DFT results

[r2SCAN + one-dimensional multiphonon theory with HSE06 coupling] m-HfO2, carbon interstitial, net spin 1 μB at charge +1 and 0 μB at charge 0 (remark: the host also self-traps holes; such values missed their lab check badly, and real capture can be far faster): hole capture cross-section σ_p at 300 K via direct multiphonon emission, defect charge q = 0 before capture = 2.8e-19 cm²
[HISS + one-dimensional multiphonon theory with HSE06 coupling] 4H-SiC, carbon–silicon divacancy, on the hexagonal site of Si and the quasi-cubic site of C, net spin 1 μB at charge +1 and 2 μB at charge 0 (remark: the spin is unsure; may be a broken-symmetry spin state; other routes probably dominate; such values missed their lab check badly, and real capture can be far faster): hole capture cross-section σ_p at 300 K via direct multiphonon emission, defect charge q = 0 before capture = 7.8e-22 cm²
[HSE06 + one-dimensional multiphonon theory] beta-Si3N4 (P63/m, no. 176), rhenium substitutional on silicon, net spin 1 μB at charge -2 and 0 μB at charge -3 (remark: one charge is never the lowest (negative U); the repulsion is overstated; such values missed their lab check badly, and real capture can be far faster): σ_n (direct multiphonon, 300 K, q = -2) = 3.4e-24 cm², σ_n (direct multiphonon, 450 K, q = -2) = 3.8e-23 cm², electron capture coefficient C_n at 300 K by direct multiphonon capture, initial charge state -2 = 4.7e-17 cm³/s, E_σ for electron capture near 300 K, initial charge state q = -2 = 0.15 eV
[HISS + one-dimensional multiphonon theory with HSE06 coupling] hexagonal GaN, silicon substitutional on nitrogen, net spin 1 μB at charge 0 and 0 μB at charge -1 (remark: other routes probably dominate; such values missed their lab check badly, and real capture can be far faster): σ_n (direct multiphonon, 300 K, q = 0) = 1.1e-24 cm²
[DD-r2SCAN + one-dimensional multiphonon theory with HSE06 coupling] diamond cubic Si (Fd-3m, no. 227), manganese substitutional, net spin 4 μB at charge -1 and 5 μB at charge -2 (remark: such values missed their lab check badly, and real capture can be far faster): σ_n (direct multiphonon, 300 K, q = -1) = 1.2e-17 cm²